Task: estimate the r2SCAN+rVV10 result for FrPtH (Cmcm, no. 63) (remark: doubtful).
Answer: hole conductivity effective mass (directional harmonic mean) 0.681 mₑ

Q: What does r2SCAN meta-GGA give for ordered CdS0.4Se0.4Te0.2 (R3m, no. 160)?
A: The hole conductivity effective mass (directional harmonic mean) is 0.289 mₑ.